DFT results

- amorphous Ga-Zn oxide (Ga:Zn = 1:5), Zn atom (neighbours O at 1.94, 1.94 and 2.05 Å; H at 1.62 Å; nearest metal Zn at 2.93 Å; 1.62 Å from the defect) at an O vacancy holding one H (charge -1; as H on metal; the missing O was bonded to 5 Zn; nearest metals Zn at 2.0 Å, Zn at 2.0 Å, Zn at 2.2 Å, Zn at 2.4 Å and Zn at 2.5 Å): HSE06 on r²SCAN geometries (remark: such values missed their lab check; a learned potential made the glass; it may ionize in a larger cell; metals trap two of the electrons, and in HSE06 such forms are almost never as stable as charge +1) quadrupole coupling C_Q of ⁶⁷Zn 20.7 MHz, field-gradient asymmetry η 0.36